Calculated properties

Within a mean-field microkinetic model on rev-vdW-DF2 (worse than guessing on published processes), thermally activated ALD of MoSi2 on the silicon-terminated (10-11) plane of its hexagonal form, dosing Mo(PF3)6 and then SiH2I2 (doses: 10 Pa for 2 s then 100 Pa for 10 s, with 5 s purges) (remark: this model missed its lab check; saturation is unsure, as dense layers rebuild the surface; no growth of MoSi2; that may be false, as this functional puts deposition too far uphill) is found to have a net per-cycle Mo growth at 100 °C of 0.00 atoms/nm², a net per-cycle Si growth at 100 °C of 0.00 atoms/nm², a net per-cycle Mo growth at 200 °C of 0.00 atoms/nm², a net per-cycle Si growth at 200 °C of 0.00 atoms/nm², a net per-cycle Mo growth at 300 °C of 0.00 atoms/nm² and a net per-cycle Si growth at 300 °C of 0.00 atoms/nm².